First-principles data

| Crystal | Space group | Case | Theory | Result | expt. |
|---|---|---|---|---|---|
| CSi3 | P3m1 | - | PBEsol | mass per unit volume 2.789 g/cc; average nearest-neighbor distance 2.046 Å; unit-cell parameter a 3.339 Å; c lattice constant 11.87 Å; average distance from the C site to its 4 nearest neighbors 1.982 Å | - |
| zinc-blende BeSe | F-43m | +2.4% uniaxial strain along [110] | PBEsol | mass per unit volume 4.274 g/cc; average nearest-neighbor distance 2.221 Å; distance from selenium to the closest atom in its first coordination shell 2.221 Å; longest Se bond length in the first coordination shell 2.241 Å; average transverse strain -0.518 % | unstrained BeSe (sphalerite, F-43m): density = 4.315 g/cm³ |
| CsCl-type RbBr | - | - | PBEsol | mass per unit volume 4.057 g/cc; average nearest-neighbor distance 3.529 Å; unit-cell parameter a 4.075 Å; average distance from the Rb site to its 8 nearest neighbors 3.529 Å | RbBr (cubic, Fm-3m): density = 3.35 g/cm³ (298 K) |
| Ni3PdIn2 | P-6m2 | - | PBEsol | mass per unit volume 8.955 g/cc; average nearest-neighbor distance 2.531 Å; unit-cell parameter a 5.046 Å; c lattice constant 4.307 Å; average distance from the Pd site to its 6 nearest neighbors 2.589 Å | - |
| A15 AuTa₃ | - | - | PBEsol | mass per unit volume 17.76 g/cc; average nearest-neighbor distance 2.662 Å; unit-cell parameter a 5.172 Å; average distance from the Ta site to its 14 nearest neighbors 3.006 Å | a = 5.222 Å (Cr3Si type) |
| Ni₂HfSi₂ | I4/mmm, tetragonal | - | PBEsol | mass per unit volume 8.840 g/cc; average nearest-neighbor distance 2.365 Å; unit-cell parameter a 3.711 Å; c lattice constant 9.604 Å; average distance from the Hf site to its 16 nearest neighbors 2.949 Å | - |
| Al₂RhRu | P4/mmm, tetragonal | SL with (m, n) = (2, 2) | PBEsol | mass per unit volume 8.148 g/cc; average nearest-neighbor distance 2.558 Å; unit-cell parameter a 2.972 Å; c lattice constant 11.90 Å; average bond length from Ru to its 8 closest atoms 2.562 Å; average bond length from Rh to its 8 closest atoms 2.589 Å | - |
| HfV₃CN₃ | P4mm, tetragonal | - | PBEsol | mass per unit volume 8.451 g/cc; average nearest-neighbor distance 2.023 Å; unit-cell parameter a 2.984 Å; c lattice constant 8.503 Å; average distance from the V site to its 6 nearest neighbors 2.106 Å | - |